When W in place of one Si atom in the top plane of the Si-terminated C49-TiSi2(021) surface (axes a < c < b) is calculated with RPBE on rescaled rev-vdW-DF2 geometries (remark: the same calculation in rev-vdW-DF2 missed its lab check on pure metals; the real surface would probably be partly covered by its own adatoms; metastable, as the impurity lies lower away from the site), the reaction energy ΔE for host + W(s) → W-substituted host + Si(s) is 2.58 eV and the energy of segregation from the corresponding site 5.4 Å deep to this site (negative if favorable) is 0.74 eV. We ran r2SCAN+rVV10 on rescaled rev-vdW-DF2 geometries on Mg in place of one Mo atom 1.1 Å below the Si-terminated tetragonal MoSi2(112) surface (Mg relaxes off the site) (remark: the same calculation in rev-vdW-DF2 missed its lab check on pure metals) and found that its reaction energy ΔE for host + Mg(s) → Mg-substituted host + Mo(s) is 2.64 eV and its energy of segregation from the corresponding site 5.0 Å deep to this site (negative if favorable) is -0.60 eV. When a substitutional boron impurity on a host site 2.3 Å below the stepped (321) face of molybdenum (structural relaxation displaces boron from the site) is calculated with BEEF-vdW on rescaled rev-vdW-DF2 geometries (remark: the same calculation in rev-vdW-DF2 missed its lab check on pure metals), the E_form(B_Mo) with respect to BH3(g) − 3/2 H2(g) and solid Mo is 0.03 eV and the energy of segregation from the corresponding site 4.0 Å deep to this site (negative if favorable) is -1.10 eV.